Calculated properties

## rhombohedral Sc₂ZnGeO₆ [R3, no. 146], under +5.4% shear between [112̄0] and [11̄00]
r2SCAN results
average distance from each atom to its closest neighbor: 1.941 Å
distance from scandium to the closest atom in its first coordination shell: 2.039 Å
maximum first-shell bond length around scandium: 2.194 Å

## rhombohedral ordered InAs₀.₂₅Sb₀.₇₅ [R3m, no. 160], lattice fixed to that of In₄PSb₃
r2SCAN results
average distance from each atom to its closest neighbor: 2.743 Å
⟨d⟩ from the As site to its 4 NNs: 2.698 Å

## Nb2BC [Amm2], on the lattice of V2BC
r2SCAN results
average distance from each atom to its closest neighbor: 1.952 Å
⟨d⟩ from the Nb site to its 7 NNs: 2.220 Å

## delta-WN [P-6m2], +5.4% shear strain between [1-100] and [11-20]
r2SCAN results
average distance from each atom to its closest neighbor: 2.173 Å
distance from tungsten to the closest atom in its first coordination shell: 2.173 Å
maximum first-shell bond length around tungsten: 2.211 Å